- scheelite-type barium molybdate, (114) face: r2SCAN meta-GGA surface energy 0.53 J/m²
- SrTeO4 (strontium tellurate) in Pbcn, no. 60: r²SCAN, harmonic lowest optical phonon at Γ (negative if imaginary) by r2SCAN 45 cm⁻¹, highest phonon at Γ without the LO shift by r2SCAN 789 cm⁻¹, lowest phonon among the waves that double the cell (negative if imaginary) by r2SCAN 23 cm⁻¹, most imaginary phonon (negative, or 0 if there is none) by r2SCAN 0 cm⁻¹, top of the phonon spectrum by r2SCAN 792 cm⁻¹, mean phonon frequency by r2SCAN 362 cm⁻¹
- Bi4Ta2O11 in P-1, no. 2: r²SCANh (remark: without LO-TO splitting) highest zone-center phonon 916 cm⁻¹
- Sc4Zn3Ga in R-3m, no. 166: r2SCAN meta-GGA ratio of the second-greatest to the greatest of the three principal plasma energies 0.99, share of sunlight that a flat surface absorbs 48 %, transmittance of daylight through a film 10 nm thick 25 %, plasmonic quality −ε1/ε2 at 633 nm 0.00, reflectance at 633 nm 53 %, contrast of the reflectance between polarisations at 633 nm 0 points